Compound & Case & Method & Remark & Film-center polar displacement along the bulk polar direction divided by the bulk polar displacement [%] & Magnitude of the in-plane cation–anion polar displacement at the film center [Å] & Polar displacement Δz (cation minus anion) in the central layers of the slab, toward the positive surface [Å] \\
\hline
Pca2_1 HfO2 (001) slab in vacuum (6 cation layers) & c as the polar axis, biaxial strain of +1.5%, OH⁻/H⁺ adsorbed on the positive/negative polar surfaces, 1 each per 27 Å² & r2SCAN+rVV10 & not checked against measurements & 114 & 0.008 & 0.315 \\
Pca2_1 Hf0.5Zr0.5O2 (111) slab in vacuum (5 cation layers) & c-axis polarization, Hf and Zr occupying alternate planes, 1×2 lateral cell, adsorbed OH⁻ on the positive face and H⁺ on the negative face, each at a coverage of 1 per 91 Å² & r2SCAN+rVV10 & not checked against measurements & 91 & 0.234 & 0.121 \\